Simulation summary

* I-terminated Si(100)-(2×1) (one I per dimer atom), etch step (*Si)2(*SiI)SiI + NH3(g) → (*Si)2(*SiI)Si(NH2) + HI(g) (NH3 replacing I), simulation cell of 1.18 nm²: r2SCAN+rVV10 (remark: includes the strain of a crowded layer) change in the cell's outward dipole (after the step, with any gaseous product gone, from the surface before the step) 0.06 e Å